Compound, Symmetry, System, Method, Remark, Electron effective mass [m_e]
chlorine, Pbca, under 8 GPa pressure, HSE06+D3, -, 0.93
CFN, I4mm, -, TASK, -, 0.93
Ga3AlSe2S2, P3m1, +2.4% uniaxial strain along [1-100], rev-vdW-DF2, doubtful, 0.16
AuSbTe, C2/c, -, r²SCAN, doubtful, 0.15